| compound | symmetry | theory | θ$_D$ from the mean sound velocity [K] |
|---|---|---|---|
| YNbO4 | P2/c | PET-OMat-S (machine-learned potential) | 485.7 |
| monoclinic Cd$_3$HgS$_3$Te | No. 8 | PET-MAD-S 1.6 (machine-learned potential) | 174.8 |
| rhombohedral aluminium monoxycarbide | No. 166 | DFT (PBEsol) | 940.4 |
| K2CaZrS4 | P2/m | Hartree-Fock | 361.8 |
| tetragonal KLiZnSe$_2$ | No. 119 | DFT (PBEsol) | 235.1 |
| Ruddlesden–Popper Ba$_3$Hf$_2$S$_7$ | No. 139 | DFT (PBEsol) | 286.6 |
| tetragonal MoIrGeSi | No. 99 | DFT (PBEsol) | 295.7 |
| trigonal Ti$_3$Pt$_3$Sn$_2$Si | No. 156 | DFT (PBEsol) | 320.4 |
| cubic TiPtAl$_2$ | No. 225 | DFT (PBEsol) | 361.3 |
| hexagonal TiAuAl | No. 187 | MACE-MPA-0 (machine-learned potential) | 315.9 |
| Al2CS | P-4m2 | DFT-LDA | 678.0 |
| HfZrCN | P4/mmm | DFT-LDA | 636.0 |
| triclinic InGa$_5$Sb$_4$As$_2$ | No. 1 | DFT (PBEsol) | 257.5 |
| Ti2Rh2AsP | P-4m2 | DFT (PBEsol) | 393.4 |
| CdAlSbSe | R3m | DFT (PBEsol) | 231.5 |
| InAlPSb | Cm | PET-OMAD-S (machine-learned potential) | 269.7 |
| Ir2CdAl | P4/mmm | HSE06 hybrid DFT | 354.9 |
| rhombohedral ordered ZnSe$_{0.6}$Te$_{0.4}$ | No. 160 | DFT (PBEsol) | 250.0 |
| HfPtSi | P-62m | DFT (PBEsol) | 335.1 |
| monoclinic SrZnP | No. 12 | DFT (PBEsol) | 293.1 |
| monoclinic Pb$_4$SeS$_2$Te | No. 12 | DFT-LDA | 220.3 |
| Pd2InGa | P4/mmm | HISS | 272.4 |
| trigonal Hg$_3$Zn$_5$S$_7$Se | No. 156 | DFT (PBEsol) | 242.8 |
| In2Ga2P3As | Cmm2 | PET-OMAD-S (machine-learned potential) | 306.1 |